compound & case & functional & remark & result \\
\hline
an adlayer of atomic F on Ni/Si-terminated NiSi(010) (axes b < a < c) & 1.16 nm² cell & harmonic free energies on optB88-vdW//rev-vdW-DF2 & not checked against measurements; rough, and ignores reactions; a lower bound, as no denser layer was counted & equilibrium coverage (200 °C, under 10 Pa of F2) 14.7 per nm²; equilibrium coverage (300 °C, under 10 Pa of F2) 14.7 per nm²; equilibrium coverage (400 °C, under 10 Pa of F2) 14.7 per nm² \\
atomic fluorine overlayer on the Si/Ti-terminated (131) surface of C54-phase TiSi2 (a < b < c setting) & 1.11 nm² cell & harmonic free energies on r2SCAN+rVV10//rev-vdW-DF2 & not checked against measurements; rough, and ignores reactions; a lower bound, as no denser layer was counted & equilibrium coverage (200 °C, under 10 Pa of F2) 18.1 per nm²; equilibrium coverage (300 °C, under 10 Pa of F2) 18.1 per nm²; equilibrium coverage (400 °C, under 10 Pa of F2) 18.1 per nm² \\
an adlayer of atomic I on Si-terminated ZrSi2(021) (axes c < a < b) & 0.92 nm² cell & harmonic free energies on optB88-vdW//rev-vdW-DF2 & not checked against measurements; rough, and ignores reactions; a lower bound, as no denser layer was counted & equilibrium coverage (200 °C, under 10 Pa of I2) 6.6 per nm²; equilibrium coverage (300 °C, under 10 Pa of I2) 6.6 per nm²; equilibrium coverage (400 °C, under 10 Pa of I2) 6.6 per nm² \\
cobalt (0001) substrate carrying an adsorbed layer of atomic zinc & 0.85 nm² cell & harmonic free energies on optB88-vdW//rev-vdW-DF2 & not checked against measurements; rough, and ignores reactions; a lower bound, as no denser layer was counted & equilibrium coverage (200 °C, under 10 Pa of Zn) 18.8 per nm²; equilibrium coverage (300 °C, under 10 Pa of Zn) 18.8 per nm² \\
O/Mo5Si3(110) adlayer system with atomic O on the Si termination & 1.01 nm² cell & harmonic free energies on optB88-vdW//rev-vdW-DF2 & not checked against measurements; rough, and ignores reactions; a lower bound, as no denser layer was counted & equilibrium coverage (200 °C, under 10 Pa of O2) 23.9 per nm²; equilibrium coverage (300 °C, under 10 Pa of O2) 23.9 per nm²; equilibrium coverage (400 °C, under 10 Pa of O2) 23.9 per nm² \\
PF3-covered Rh(111) & 1.01 nm² cell & harmonic free energies on r2SCAN+rVV10//rev-vdW-DF2 & rough, and ignores reactions & equilibrium coverage (200 °C, under 10 Pa of PF3) 4.0 per nm²; equilibrium coverage (300 °C, under 10 Pa of PF3) 4.0 per nm²; equilibrium coverage (400 °C, under 10 Pa of PF3) 4.0 per nm² \\
adsorbed layer of NH3 on Al-terminated Al3Ti(110) & 1.4 nm² cell & harmonic free energies on optB88-vdW//rev-vdW-DF2 & not checked against measurements; rough, and ignores reactions & equilibrium coverage (200 °C, under 10 Pa of NH3) 0.0 per nm²; equilibrium coverage (300 °C, under 10 Pa of NH3) 0.0 per nm²; equilibrium coverage (400 °C, under 10 Pa of NH3) 0.0 per nm² \\
NH3 adlayer/HfSi(210) (Si-terminated, b < c < a) & 1.07 nm² cell & harmonic free energies on optB88-vdW//rev-vdW-DF2 & not checked against measurements; rough, and ignores reactions & equilibrium coverage (200 °C, under 10 Pa of NH3) 1.9 per nm²; equilibrium coverage (300 °C, under 10 Pa of NH3) 0.0 per nm²; equilibrium coverage (400 °C, under 10 Pa of NH3) 0.0 per nm² \\
an adlayer of NH3 on Ni-terminated δ-Ni2Si(100) (axes b < a < c) & 1.05 nm² cell & harmonic free energies on RPBE//rev-vdW-DF2 & not checked against measurements; rough, and ignores reactions & equilibrium coverage (200 °C, under 10 Pa of NH3) 0.0 per nm²; equilibrium coverage (300 °C, under 10 Pa of NH3) 0.0 per nm²; equilibrium coverage (400 °C, under 10 Pa of NH3) 0.0 per nm² \\
NH3(ads) on θ-phase CuAl2(001), Al termination & 1.46 nm² cell & harmonic free energies on rev-vdW-DF2 & not checked against measurements; rough, and ignores reactions & equilibrium coverage (200 °C, under 10 Pa of NH3) 0.0 per nm²; equilibrium coverage (300 °C, under 10 Pa of NH3) 0.0 per nm²; equilibrium coverage (400 °C, under 10 Pa of NH3) 0.0 per nm² \\
iodine adatom layer on (010)-oriented ScSi with Sc/Si surface termination (axes chosen so that c < a < b) & 1.16 nm² cell & harmonic free energies on r2SCAN+rVV10//rev-vdW-DF2 & not checked against measurements; rough, and ignores reactions & equilibrium coverage (200 °C, under 10 Pa of I2) 6.9 per nm²; equilibrium coverage (300 °C, under 10 Pa of I2) 6.9 per nm²; equilibrium coverage (400 °C, under 10 Pa of I2) 6.9 per nm² \\
an adlayer of NH3 on Si-terminated tetragonal MoSi2(112) & 1.24 nm² cell & harmonic free energies on RPBE//rev-vdW-DF2 & not checked against measurements; rough, and ignores reactions & equilibrium coverage (200 °C, under 10 Pa of NH3) 0.0 per nm²; equilibrium coverage (300 °C, under 10 Pa of NH3) 0.0 per nm²; equilibrium coverage (400 °C, under 10 Pa of NH3) 0.0 per nm² \\
NH3-covered Si/Ti-terminated Ti5Si3(0001) & 1.44 nm² cell & harmonic free energies on RPBE//rev-vdW-DF2 & not checked against measurements; rough, and ignores reactions & equilibrium coverage (200 °C, under 10 Pa of NH3) 0.0 per nm²; equilibrium coverage (300 °C, under 10 Pa of NH3) 0.0 per nm²; equilibrium coverage (400 °C, under 10 Pa of NH3) 0.0 per nm² \\
platinum (111) substrate carrying an adsorbed layer of atomic chlorine & 1.29 nm² cell & harmonic free energies on optB88-vdW//rev-vdW-DF2 & rough, and ignores reactions & equilibrium coverage (200 °C, under 10 Pa of Cl2) 9.3 per nm²; equilibrium coverage (300 °C, under 10 Pa of Cl2) 7.8 per nm²; equilibrium coverage (400 °C, under 10 Pa of Cl2) 7.8 per nm² \\
an adlayer of atomic O on Hf/N-terminated HfN(100) & 1.03 nm² cell & harmonic free energies on optB88-vdW//rev-vdW-DF2 & not checked against measurements; rough, and ignores reactions; a lower bound, as no denser layer was counted & equilibrium coverage (200 °C, under 10 Pa of O2) 6.8 per nm²; equilibrium coverage (300 °C, under 10 Pa of O2) 6.8 per nm²; equilibrium coverage (400 °C, under 10 Pa of O2) 6.8 per nm² \\
AlF-covered Ru(0001) & 1.02 nm² cell & harmonic free energies on rev-vdW-DF2 & not checked against measurements; rough, and ignores reactions & equilibrium coverage (300 °C, under 10 Pa of AlF) 13.8 per nm²; equilibrium coverage (400 °C, under 10 Pa of AlF) 11.8 per nm² \\